crystal  system  theory  remark  result
elementary step RuF5* → RuF4* + F* on the Al termination of RuAl(100) at 22.3 nm⁻² Ru precoverage  A = 1.07 nm²  rev-vdW-DF2  this method missed its lab check on clean surfaces' barriers; the layer rearranges into a lower form than its reference; an adsorbed state may be short-lived; it may split as it lands; the layer has a lower arrangement that the search missed; counts from the reactant's rearranged layer; the layer is metastable; further bonds break past the saddle  activation energy from the adsorbed reactant 0.86 eV
*C2H6 → *C2H5 + *H over W(110)  -  rev-vdW-DF2  this method missed its lab check  activation energy from the adsorbed reactant 0.62 eV; E_a,app (from the gas-phase reactant) 0.37 eV
the reaction iPr-dad* → CH3CH(CH3)NCHCH* + CH3CH(CH3)N* on Ni/Si-terminated NiSi(010) (axes b < a < c)  iPr-dad: 1,4-diisopropyl-1,4-diazabutadiene  RPBE//rev-vdW-DF2  may include a sideways shift of the top layer, which this method favours  activation energy from the adsorbed reactant 0.59 eV; E_a,app (from the gas-phase reactant) -0.68 eV
reaction HI* → H* + I* on Ni-terminated δ-Ni2Si(100) (axes b < a < c) precovered with 6.7 I per nm²  A = 1.05 nm²  rev-vdW-DF2  this method missed its lab check on clean surfaces' barriers; the barrier may be too high, as the path starts above the reactants' lowest state; the saddle is mainly another motion than the bond's breaking  activation energy from the adsorbed reactant 0.27 eV; reverse barrier referenced to the products adsorbed separately 0.95 eV
reaction Rh(MeCp)(chd)* → Rh(cyclo[C(CH2)CHCHCHCH])(chd)* + H* on Rh(211) precovered with 7.9 NH per nm²  1.78 nm² cell, chd: 1,3-cyclohexadiene  rev-vdW-DF2  this method missed its lab check on clean surfaces' barriers  activation energy from the adsorbed reactant 1.51 eV; E_a,app (from the gas-phase reactant) 0.51 eV
the reaction CH2C* → CHC* + H* on Sc/Si-terminated ScSi(010) (axes c < a < b)  -  rev-vdW-DF2  this method missed its lab check  activation energy from the adsorbed reactant 0.89 eV
the reaction Mo((CH3)3CN)2(N(CH3)2)2* → Mo((CH3)3CN)2(N(CH3)2)* + N(CH3)2* on Si-terminated tetragonal MoSi2(112) precovered with 2.4 N(CH3)2 per nm²  1.65 nm² cell  optB88-vdW//rev-vdW-DF2  the same calculation in rev-vdW-DF2 missed its lab check on clean surfaces' barriers; the surface itself rearranges; the layer rearranges into a higher form than its reference, and a lower one may exist  activation energy from the adsorbed reactant 0.88 eV; E_a,app (from the gas-phase reactant) -1.58 eV
CH3CH2I* → CH2CH2I* + H* on Ir(111) already carrying 4.8 × 10¹⁴ I adatoms/cm²  A = 1.03 nm²  optB88-vdW//rev-vdW-DF2  the same calculation in rev-vdW-DF2 missed its lab check on clean surfaces' barriers; the layer rearranges into a higher form than its reference, and a lower one may exist  activation energy from the adsorbed reactant 1.03 eV; reverse barrier referenced to the products adsorbed separately 0.95 eV; E_a,app (from the gas-phase reactant) 0.34 eV; ΔΔE_TS (covered − clean, each vs. gas phase) 1.24 eV
Ru(acac)3(ads) → Ru(CH3C(O)CHC(CH2)O)(acac)2(ads) + H(ads) on NH-precovered Ru(10-15) (5.9 NH/nm²)  1.69 nm² cell, acac: acetylacetonate  rev-vdW-DF2  this method missed its lab check on clean surfaces' barriers; the layer rearranges into a higher form than its reference, and a lower one may exist; the search may have missed a lower arrangement of the layer  activation energy from the adsorbed reactant 0.47 eV; E_a,app (from the gas-phase reactant) -2.04 eV; ΔΔE_TS (covered − clean, each vs. gas phase) 3.10 eV
the reaction Cu(hfac)2* → Cu(hfac)* + hfac* on Al-terminated θ-CuAl2(001) precovered with 21.9 Cu per nm²  1.83 nm² cell, hfac: hexafluoroacetylacetonate  rev-vdW-DF2  this method missed its lab check on clean surfaces' barriers; the surface itself rearranges; the layer rearranges into a lower form than its reference; it may split as it lands; counts from the reactant's rearranged layer; the layer is metastable; only an estimate, as no saddle converged  activation energy from the adsorbed reactant 0.46 eV
the reaction MoO2F2* → MoOF2* + O* on Mo(110) precovered with 3.6 C2H5 per nm²  1.12 nm² cell  rev-vdW-DF2  this method missed its lab check on clean surfaces' barriers; the layer rearranges into a higher form than its reference, and a lower one may exist  activation energy from the adsorbed reactant 0.29 eV; E_a,app (from the gas-phase reactant) -3.63 eV
the reaction Al(CH3CH(CH2)CH3)2(MeCp)* → Al(CH3CH(CH2)CH3)(MeCp)* + CH3CH(CH2)CH3* on Al-terminated D023-ZrAl3(110)  -  r2SCAN+rVV10//rev-vdW-DF2  the same calculation in rev-vdW-DF2 missed its lab check  activation energy from the adsorbed reactant 0.08 eV; E_a,app (from the gas-phase reactant) -1.28 eV
*SiCl4 → *SiCl3 + *Cl over Ni(111)  -  RPBE//rev-vdW-DF2  the reactant is unbound in this method, so this means little  activation energy from the adsorbed reactant 0.89 eV
*CoH(PF3)3 → *Co(PF3)3 + *H over Co(0001)  -  rev-vdW-DF2  this method missed its lab check  activation energy from the adsorbed reactant 0.22 eV
cyclopentadienyl detachment step on Al–Rh-terminated RhAl(110) (Al(N(CH3)2)2(Cp)* → Al(N(CH3)2)2* + (Cp)*)  -  optB88-vdW//rev-vdW-DF2  the same calculation in rev-vdW-DF2 missed its lab check; an adsorbate's ring lies on the surface, and has nearly left its metal; an earlier saddle may be higher; the top lies below the separated reactants or products  activation energy from the adsorbed reactant -0.10 eV
H loss from SiHCl2* to give SiCl2* and H* on the Si-terminated (210) facet of HfSi (axis convention b < c < a)  -  rev-vdW-DF2  this method missed its lab check  activation energy from the adsorbed reactant 0.62 eV